0.781 at.% P-substituted Ge (Fd-3m, impurity density 3.4×10²⁰ cm⁻³), neutral dopants arranged periodically, fixed undoped r2SCAN cell, without spin-orbit interaction, E_c evaluated at L by LAK on r2SCAN geometries (remark: the same calculation in HSE06 missed its lab check; the mass is rough, as the band is strongly mixed; the sampled k-points may miss some valleys) -> electron optical effective mass 0.168 mₑ, unscreened plasma frequency 1.68 eV
substitutionally doped 2H-MoS2 (P63/mmc, Re on Mo, site fraction 12.5%, N_Re = 2.3×10²¹ cm⁻³), ordered uncharged dopants in a bulk layered crystal, r2SCAN+rVV10-optimized lattice of the undoped material, spin-orbit effects ignored by LAK on r2SCAN+rVV10 geometries (remark: the same calculation in HSE06 missed its lab check; the sampled k-points may miss some valleys) -> electron optical effective mass 0.827 mₑ, unscreened plasma frequency 1.96 eV
β-Ga2O3 (space group C2/m) doped with 3.2×10²¹ cm⁻³ Sn (8.33% substitution on the Ga sublattice), neutral dopant in a periodic supercell, site coordinated by 6 O, undoped r2SCAN lattice parameters, C_s site symmetry, without SOC by TASK on r2SCAN geometries (remark: the same calculation in HSE06 missed its lab check) -> electron optical effective mass 0.622 mₑ, unscreened plasma frequency 2.65 eV
heavily niobium-doped In2O3 (Ia-3) with 6.25% indium-site substitution (1.9×10²¹ cm⁻³), neutral impurity under periodic boundary conditions, site surrounded by 6 O, site-symmetry group 2, cell held at the undoped r2SCAN lattice, without spin-orbit coupling by TASK on r2SCAN geometries (remark: the same calculation in HSE06 missed its lab check; another form is close in energy, and other methods may prefer it; the mass is rough, as the band is strongly mixed) -> electron optical effective mass 0.587 mₑ, unscreened plasma frequency 2.12 eV
c-Ge (Fd-3m) containing 1.4×10²¹ As atoms per cm³ on lattice sites (3.12 at.%), neutral dopants arranged periodically, fixed undoped r2SCAN cell, without spin-orbit interaction, E_c evaluated at L by DFT (r2SCAN) (remark: the same calculation in HSE06 missed its lab check; the sampled k-points may miss some valleys) -> electron optical effective mass 0.204 mₑ, unscreened plasma frequency 3.04 eV
germanium-doped P6₃mc ZnO with 2.08% substitution on the zinc sublattice (8.8×10²⁰ dopant atoms/cm³), neutral dopants in a periodic supercell, undoped r2SCAN lattice parameters, without SOC by DFT (r2SCAN) (remark: the same calculation in HSE06 missed its lab check) -> electron optical effective mass 0.528 mₑ, unscreened plasma frequency 2.15 eV
ZnO (space group P63mc) doped with 2.6×10²¹ cm⁻³ La (6.25% of the Zn sublattice), neutral dopants in a periodic supercell, undoped r2SCAN lattice parameters, without SOC by TASK on r2SCAN geometries (remark: the same calculation in HSE06 missed its lab check) -> electron optical effective mass 0.563 mₑ, unscreened plasma frequency 2.55 eV
ZnO (space group P63mc) doped with 2.6×10²¹ cm⁻³ I (6.25% of the O sublattice), neutral dopants in a periodic supercell, undoped r2SCAN lattice parameters, without SOC by DFT (r2SCAN) (remark: the same calculation in HSE06 missed its lab check) -> electron optical effective mass 0.604 mₑ, unscreened plasma frequency 2.46 eV
Bi-doped SiGe (F-43m, 6.25% of Ge sites substituted, 1.5×10²¹ cm⁻³), ordered alloy, neutral dopants in a periodic supercell, undoped r2SCAN lattice parameters, without SOC by DFT (r2SCAN) (remark: the same calculation in HSE06 missed its lab check; the sampled k-points may miss some valleys) -> electron optical effective mass 0.387 mₑ, unscreened plasma frequency 2.29 eV
SiGe (F-43m) with Bi on 6.25% of the Si sites (1.5×10²¹ cm⁻³), ordered alloy, periodic array of neutral dopants, at the undoped r2SCAN lattice, no spin-orbit coupling by LAK on r2SCAN geometries (remark: the same calculation in HSE06 missed its lab check; the mass is rough, as the band is strongly mixed; the sampled k-points may miss some valleys) -> electron optical effective mass 0.417 mₑ, unscreened plasma frequency 2.20 eV
SnO2 (tetragonal, P42/mnm) with 4.17% Ta occupancy of the Sn site (1.1×10²¹ cm⁻³), neutral dopants in a periodic supercell, undoped r2SCAN lattice parameters, without SOC by LAK on r2SCAN geometries (remark: the same calculation in HSE06 missed its lab check) -> electron optical effective mass 0.427 mₑ, unscreened plasma frequency 1.93 eV
InAs (F-43m) with Si on 1.56% of the In sites (2.8×10²⁰ cm⁻³), periodic array of neutral dopants, at the undoped r2SCAN+rVV10 lattice, no spin-orbit coupling by TASK on r2SCAN geometries (remark: the same calculation in HSE06 missed its lab check; the sampled k-points may miss some valleys) -> electron optical effective mass 0.259 mₑ, unscreened plasma frequency 1.22 eV
Te-substituted 3C-SiC (F-43m, 1.56% of the C sublattice, dopant concentration 7.6×10²⁰ cm⁻³), neutral dopants in a periodic supercell, undoped r2SCAN lattice parameters, without SOC by DFT (r2SCAN) (remark: the same calculation in HSE06 missed its lab check) -> electron optical effective mass 0.373 mₑ, unscreened plasma frequency 2.36 eV
SiGe (space group F-43m) doped with 7.3×10²⁰ cm⁻³ Bi occupying 3.12% of the Si sublattice, ordered alloy, neutral dopants in a periodic supercell, undoped r2SCAN lattice parameters, without SOC by DFT (r2SCAN) (remark: the same calculation in HSE06 missed its lab check; the mass is rough, as the band is strongly mixed) -> electron optical effective mass 0.395 mₑ, unscreened plasma frequency 1.60 eV
2H-MoSe2 (P63/mmc) with Br on 1.56% of the Se sites (5.0×10²⁰ cm⁻³), bulk layered crystal, periodic array of neutral dopants, at the undoped r2SCAN+rVV10 lattice, no spin-orbit coupling by LAK on r2SCAN+rVV10 geometries (remark: the same calculation in HSE06 missed its lab check; the mass is rough, as the band is strongly mixed; the sampled k-points may miss some valleys) -> electron optical effective mass 0.750 mₑ, unscreened plasma frequency 0.963 eV
arsenic-doped 4H-SiC (P6_3mc) containing 1.0×10²¹ cm⁻³ of substitutional As_C (2.08% of that sublattice), ordered array of neutral impurities on hexagonal (h) sites, 4 nearest-neighbor Si, pure host's r2SCAN lattice, local symmetry 3m, spin-orbit coupling neglected by LAK on r2SCAN geometries (remark: the same calculation in HSE06 missed its lab check; another form is close in energy, and other methods may prefer it) -> electron optical effective mass 0.457 mₑ, unscreened plasma frequency 1.74 eV